Task: estimate the r2SCAN result for intermetallic Sc$_6$Ni$_5$Pd in No. 65.
Answer: free-carrier plasma energy without interband screening 6.10 eV, minimum unscreened plasma energy over polarizations 6.01 eV, position of the lowest plasmon resonance 13.00 eV, localised surface plasmon Q factor (−ε$_1$/ε$_2$) for 633 nm light 0.21, solar absorptance of an opaque sample 40 % and luminous transmittance of a 10 nm thick film 49 %

Task: estimate the r2SCAN result for Ca$_2$RhPdN (calcium rhodium palladium nitride) in No. 123.
Answer: real part of the dielectric function at 633 nm -8.5 and imaginary part of the relative permittivity at 633 nm 13

Task: estimate the r2SCAN result for AlNa$_4$SbO$_6$ in No. 5.
Answer: occupation n_2p per O atom 5.2 and DOS-weighted average of E − E$_{VBM}$ over occupied O 2p states -1.46 eV

Q: What does r2SCAN+rVV10 give for La$_6$SiSb$_2$Te$_3$ in No. 12?
A: The DOS-weighted average of E − E$_F$ over occupied Te 5p states is -3.64 eV.